{"formula": "near-interfacial V_O defect with one F atom added, a-SiO2 on a-InGaZnO4", "case": "3.1 Å into the amorphous InGaZnO4 from interface 2", "xc": "HISS", "remark": "one site in one model; shallow levels aren't counted", "thermodynamically stable charge state for all Fermi levels in the gap of amorphous InGaZnO4 [e]": 1}
{"formula": "near-interface Hf_Ga in an a-HfO2/a-InGaZnO4 stack", "case": "2.9 Å into the amorphous InGaZnO4 from interface 1", "xc": "r2SCAN meta-GGA", "remark": "one site in one model; shallow levels aren't counted", "thermodynamically stable charge state for all Fermi levels in the gap of amorphous InGaZnO4 [e]": 1}
{"formula": "near-interfacial V_O in an amorphous Al2O3/InGaZnO4 bilayer, both layers amorphous", "case": "0.6 Å into the amorphous Al2O3 from interface 1, at a site bonded to 3 Al", "xc": "r2SCAN meta-GGA", "remark": "one site in one model; shallow levels aren't counted; a lower structure may be missing", "thermodynamically stable charge state for all Fermi levels in the gap of amorphous InGaZnO4 [e]": 2}